outward diffusion of N at the Mo/Si-terminated tetragonal MoSi2(110) surface, surface coverage of 9.3 N atoms per nm², 5 per supercell, most weakly adsorbed atom going from its most favorable site no deeper than 2.15 Å to its most favorable surface site, the rest left on the surface / BEEF-vdW + harmonic transition-state theory on rescaled rev-vdW-DF2 geometries and vibrations (remark: not checked against measurements; the layer reconstructs the surface, and other reconstructions may be lower; a whole plane shifted sideways, so it may depend on the slab's size) / log10 of the rate coefficient in 1/s at 200 °C -6.9 / log10 of the rate coefficient in 1/s at 300 °C -3.4 / log10 of the rate coefficient in 1/s at 400 °C -1.0
inward diffusion of O at the Ru(10-11) surface, the most weakly bound atom of an adsorbed layer of 15.1 O atoms/nm² (10 per cell), with the others left on the surface, from its most stable site up to 2.15 Å deep to that 2.15 to 4.3 Å deep / rev-vdW-DF2 + harmonic transition-state theory (remark: not checked against measurements) / log10 of the rate coefficient in 1/s at 200 °C -11.2 / log10 of the rate coefficient in 1/s at 300 °C -6.9 / log10 of the rate coefficient in 1/s at 400 °C -4.0
inward diffusion of C at the Al-terminated NiAl(100) surface, 1.5 C atoms/nm², from its most stable site on the surface to that up to 2.15 Å deep / r²SCAN+rVV10 + harmonic transition-state theory on rescaled rev-vdW-DF2 geometries and vibrations (remark: not checked against measurements; the saddle leads to a state with a displaced host atom) / log10 of the rate coefficient in 1/s at 200 °C -13.4 / log10 of the rate coefficient in 1/s at 300 °C -8.7 / log10 of the rate coefficient in 1/s at 400 °C -5.4
N in-diffusion at Si-terminated tetragonal WSi2(112), 9.7 N/nm² adlayer (8/cell), weakest-bound atom, subsurface ≤ 2.15 Å deep → 2.15–4.3 Å deep, most stable site of each range, rest on the surface / r²SCAN+rVV10 + harmonic transition-state theory on rescaled rev-vdW-DF2 geometries and vibrations (remark: not checked against measurements; the layer reconstructs the surface, and other reconstructions may be lower) / log10 of the rate coefficient in 1/s at 200 °C -22.7 / log10 of the rate coefficient in 1/s at 300 °C -16.4 / log10 of the rate coefficient in 1/s at 400 °C -12.1
O diffusing inward at the Al-terminated γ-TiAl(110) surface, indices of the four-atom cell, the most weakly bound atom of an adsorbed layer of 10.2 O atoms/nm² (7 per cell), with the others left on the surface, from its most stable site on the surface to that up to 2.15 Å deep / BEEF-vdW + harmonic transition-state theory on rescaled rev-vdW-DF2 geometries and vibrations (remark: not checked against measurements; the saddle leads to a state with another adatom moved) / log10 of the rate coefficient in 1/s at 200 °C 4.3 / log10 of the rate coefficient in 1/s at 300 °C 5.8 / log10 of the rate coefficient in 1/s at 400 °C 6.9
outward diffusion of O at the Sc-terminated ScSi(010) surface, axes c < a < b, the most weakly bound atom of an adsorbed layer of 5.2 O atoms/nm² (3 per cell), with the others left on the surface, from its most stable site 2.15 to 4.3 Å deep to that up to 2.15 Å deep / rev-vdW-DF2 + harmonic transition-state theory (remark: not checked against measurements; metastable, as a structure with a displaced host atom lies lower; rough, as the saddle is mainly a motion of other atoms; the saddle leads to a state with a displaced host atom) / log10 of the rate coefficient in 1/s at 200 °C 4.2 / log10 of the rate coefficient in 1/s at 300 °C 5.8 / log10 of the rate coefficient in 1/s at 400 °C 6.8
near-surface N out-diffusion in Mo(100), 5.0 N/nm² adlayer (4/cell), weakest-bound atom, 2.15–4.3 Å deep → subsurface ≤ 2.15 Å deep, most stable site of each range, rest on the surface / RPBE + harmonic transition-state theory on rescaled rev-vdW-DF2 geometries and vibrations (remark: not checked against measurements) / log10 of the rate coefficient in 1/s at 200 °C -7.7 / log10 of the rate coefficient in 1/s at 300 °C -4.1 / log10 of the rate coefficient in 1/s at 400 °C -1.5
in-diffusion of H at ferromagnetic Co(0001), deeper penetration, 0–2.15 Å → 2.15–4.3 Å, of the weakest-bound H from a 10.5 nm⁻² layer (5 per cell), most stable site to most stable site, other adatoms kept on the surface, no tunneling correction / r²SCAN+rVV10 + harmonic transition-state theory on rescaled rev-vdW-DF2 geometries and vibrations (remark: not checked against measurements) / log10 of the rate coefficient in 1/s at 200 °C 5.4 / log10 of the rate coefficient in 1/s at 300 °C 6.7 / log10 of the rate coefficient in 1/s at 400 °C 7.7
C diffusion away from the bulk at the Al-terminated Al3Ta(110) surface, 1.4 C/nm², subsurface (≤ 2.15 Å deep) → surface, most stable site of each / rev-vdW-DF2 + harmonic transition-state theory (remark: not checked against measurements) / log10 of the rate coefficient in 1/s at 200 °C -5.7 / log10 of the rate coefficient in 1/s at 300 °C -2.4 / log10 of the rate coefficient in 1/s at 400 °C -0.1
non-crystalline Hf2Si2O5N2, reaction Si-O + NH3 → Si-NH2 + H-O of one molecule with one Si-O bond, at a representative 1.59 Å Si–O bond, attacked Si coordinated by 4 O, leaving O by 1 Si and 1 Hf, Si–O–Hf angle 129° / transition-state theory on r²SCAN+rVV10 (remark: not checked against measurements; a learned potential made the glass; other bonds change too; may be several orders of magnitude too high; the search is unsure in glasses with a metal; the highest of 2 saddles; includes the molecule's move from another atom, where it may react more easily; a higher saddle may lie on the way; no tunnelling or back reaction) / log10 of the rate constant in s⁻¹ from the pre-reaction complex at 25 °C -12.6
inward diffusion of H at the ferromagnetic Ni(111) surface, the most weakly bound atom of an adsorbed layer of 10.5 H atoms/nm² (5 per cell), with the others left on the surface, from its most stable site on the surface to that up to 2.15 Å deep, no tunneling / RPBE + harmonic transition-state theory on rescaled rev-vdW-DF2 geometries and vibrations (remark: not checked against measurements) / log10 of the rate coefficient in 1/s at 200 °C 4.6 / log10 of the rate coefficient in 1/s at 300 °C 6.1 / log10 of the rate coefficient in 1/s at 400 °C 7.2
amorphous HfSiO4, reaction Si-O + H2S → Si-SH + H-O of one molecule with one Si-O bond, at one 1.66 Å bond picked as typical, with the attacked Si bonded to 4 O, and the leaving O to 1 Si and 2 Hf at angles of 100° and 101° to the bond / transition-state theory on r²SCAN+rVV10 (remark: not checked against measurements; a learned potential made the glass; the search is unsure in glasses with a metal; leaves out any barrier to the bond's final parting; a higher saddle may lie on the way; no tunnelling or back reaction) / log10 of the rate constant in s⁻¹ from the pre-reaction complex at 400 °C -1.9 / log10 of the rate in s⁻¹, normalized per bond, at the equilibrium gas loading for 1 bar and 400 °C -10.7 / log10 of the rate constant in s⁻¹ from the pre-reaction complex at 900 °C 4.2 / log10 of the rate in s⁻¹, normalized per bond, at the equilibrium gas loading for 1 bar and 900 °C -3.9
amorphous TiO2, reaction Ti-O + CH3OH → Ti-OCH3 + H-O of one molecule with one Ti-O bond, at one 1.84 Å bond picked for a low transition state, with the attacked Ti bonded to 6 O, and the leaving O to 2 Ti at an angle of 101° to the bond / transition-state theory on r²SCAN+rVV10 (remark: not checked against measurements; a learned potential made the glass; other bonds change too; the search is unsure in glasses with a metal; no tunnelling or back reaction) / log10 of the rate constant in s⁻¹ from the pre-reaction complex at 400 °C 10.9 / log10 of the rate constant in s⁻¹ from the pre-reaction complex at 900 °C 11.8
inward diffusion of F at the Ni-terminated δ-Ni2Si(100) surface, axes b < a < c, 1.9 F atoms/nm², from its most stable site on the surface to that up to 2.15 Å deep / r²SCAN+rVV10 + harmonic transition-state theory on rescaled rev-vdW-DF2 geometries and vibrations (remark: not checked against measurements; rough, as the saddle is mainly a motion of other atoms; the saddle leads to a state with a displaced host atom) / log10 of the rate coefficient in 1/s at 200 °C -29.6 / log10 of the rate coefficient in 1/s at 300 °C -22.3 / log10 of the rate coefficient in 1/s at 400 °C -17.2
non-crystalline La2Si2O7, reaction Si-O + NH3 → Si-NH2 + H-O of one molecule with one Si-O bond, at one 1.62 Å bond of the attacked SiO4 unit, selected for low transition-state energy, the leaving O bound to 1 Si and 2 La at 85° and 125° from the bond / transition-state theory on r²SCAN+rVV10 (remark: not checked against measurements; a learned potential made the glass; other bonds change too; the search is unsure in glasses with a metal; the highest of 3 saddles; includes the molecule's move from another atom, where it may react more easily; a higher saddle may lie on the way; no tunnelling or back reaction) / log10 of the rate constant in s⁻¹ from the pre-reaction complex at 400 °C 1.6 / log10 of the rate constant in s⁻¹ from the pre-reaction complex at 900 °C 6.4
P migration at Pd(111) (toward the bulk), phosphorus coverage 1.7 nm⁻², from the most favorable site on the surface to the most favorable one at most 2.15 Å beneath it / r²SCAN+rVV10 + harmonic transition-state theory on rescaled rev-vdW-DF2 geometries and vibrations (remark: not checked against measurements) / log10 of the rate coefficient in 1/s at 200 °C 1.5 / log10 of the rate coefficient in 1/s at 300 °C 3.5 / log10 of the rate coefficient in 1/s at 400 °C 4.8
F diffusion away from the bulk at the Si-terminated PtSi(011) surface, b < a < c convention, F at 1.3 atoms/nm², hopping from its ground-state site 2.37 to 4.73 Å deep to that within 2.37 Å / r²SCAN+rVV10 + harmonic transition-state theory on rescaled rev-vdW-DF2 geometries and vibrations (remark: not checked against measurements) / log10 of the rate coefficient in 1/s at 200 °C -0.8 / log10 of the rate coefficient in 1/s at 300 °C 1.6 / log10 of the rate coefficient in 1/s at 400 °C 3.3
inward diffusion of S at the stepped Rh(211) surface, 1.4 S atoms/nm², from its most stable site on the surface to that up to 2.15 Å deep / r²SCAN+rVV10 + harmonic transition-state theory on rescaled rev-vdW-DF2 geometries and vibrations (remark: not checked against measurements; the slab may have a lower magnetic state; rough, as the saddle is mainly a motion of other atoms; the saddle leads to a state with a displaced host atom) / log10 of the rate coefficient in 1/s at 200 °C -18.7 / log10 of the rate coefficient in 1/s at 300 °C -13.3 / log10 of the rate coefficient in 1/s at 400 °C -9.5
non-crystalline Al2SiO5, reaction Si-O + H2 → Si-H + H-O of one molecule with one Si-O bond, at a representative 1.64 Å Si–O bond, with the attacked Si coordinated by 4 O, and the leaving O by 1 Si and 2 Al at 128° and 132° to that bond / transition-state theory on r²SCAN+rVV10 (remark: not checked against measurements; a learned potential made the glass; other bonds change too; may be several orders of magnitude too high; the search is unsure in glasses with a metal; no tunnelling or back reaction) / log10 of the rate constant in s⁻¹ from the pre-reaction complex at 25 °C -33.5 / log10 of the rate in s⁻¹, normalized per bond, at the equilibrium gas loading for 1 bar and 25 °C -41.9
indiffusion of atomic oxygen at the aluminum/ruthenium-terminated RuAl(110) surface, 5.3 O/nm² adlayer (4/cell), weakest-bound atom, subsurface ≤ 2.15 Å deep → 2.15–4.3 Å deep, most stable site of each range, rest on the surface / r²SCAN+rVV10 + harmonic transition-state theory on rescaled rev-vdW-DF2 geometries and vibrations (remark: not checked against measurements; the slab may have a lower magnetic state) / log10 of the rate coefficient in 1/s at 200 °C -7.8 / log10 of the rate coefficient in 1/s at 300 °C -4.2 / log10 of the rate coefficient in 1/s at 400 °C -1.7
upward diffusion of subsurface chlorine at the Si/Ti-terminated (0001) facet of Ti5Si3, 2.1 × 10¹⁴ Cl atoms/cm², migration from the most favorable site 2.15–4.3 Å deep to the most favorable one no deeper than 2.15 Å / r²SCAN+rVV10 + harmonic transition-state theory on rescaled rev-vdW-DF2 geometries and vibrations (remark: not checked against measurements; the slab may have a lower magnetic state) / log10 of the rate coefficient in 1/s at 200 °C -24.3 / log10 of the rate coefficient in 1/s at 300 °C -17.8 / log10 of the rate coefficient in 1/s at 400 °C -13.3
N migration at Cu(110) (toward the bulk), 1.8 N/nm², most stable site at depth ≤ 2.15 Å → most stable site at 2.15–4.3 Å depth / rev-vdW-DF2 + harmonic transition-state theory (remark: this method missed its lab check; a host atom moved far off its site; a whole plane shifted sideways, so it may depend on the slab's size) / log10 of the rate coefficient in 1/s at 200 °C 1.4 / log10 of the rate coefficient in 1/s at 300 °C 3.4 / log10 of the rate coefficient in 1/s at 400 °C 4.8
indiffusion of atomic fluorine at the cobalt/silicon-terminated CoSi2(110) surface, 9.9 F/nm² adlayer (8/cell), weakest-bound atom, subsurface ≤ 2.15 Å deep → 2.15–4.3 Å deep, most stable site of each range, rest on the surface / RPBE + harmonic transition-state theory on rescaled rev-vdW-DF2 geometries and vibrations (remark: not checked against measurements; the shallow and deep sites lie at nearly one depth; the layer reconstructs the surface, and other reconstructions may be lower) / log10 of the rate coefficient in 1/s at 200 °C 6.4 / log10 of the rate coefficient in 1/s at 300 °C 7.5 / log10 of the rate coefficient in 1/s at 400 °C 8.3
hydrogenated amorphous SiC with 42 atomic percent hydrogen (simulated as Si40C44H60), reaction Si-CH3 + H2S → Si-SH + CH4 of one molecule with one Si-CH3 bond, attack at Si in 4-fold C coordination, breaking a typical 1.89 Å bond to C, which has 3 H and 1 Si nearest neighbors and bond angles of 111°, 111° and 112° with that bond / transition-state theory on r²SCAN+rVV10 (remark: not checked against measurements; the glass is a bond-switching model; may be several orders of magnitude too high; no tunnelling or back reaction) / log10 of the rate constant in s⁻¹ from the pre-reaction complex at 25 °C -14.7 / log10 of the rate in s⁻¹, normalized per bond, at the equilibrium gas loading for 1 bar and 25 °C -38.4